Formula	Symmetry	System	Method	Work function [eV]
La<sub>2</sub>SbSe	No. 166	(11-20) face, film thickness 4.4 Å	GGA-PBEsol	2.9